| crystal | space group | case | theory | remark | computed width of the largest electronic gap close to E_F [eV] |
|---|---|---|---|---|---|
| K2PtS2 | C2/m | Cu at the Pt position (Cu_Pt), 1 in 7 | HSEsol | doubtful | 1.622 |